Calculated properties

When ordered ZnTe$_{0.5}$S$_{0.5}$ (Pmc2$_1$) is calculated with Stillinger-Weber (force field), the formation energy referenced to the P63mc phases of ZnS and ZnTe is 32.28 meV per atom.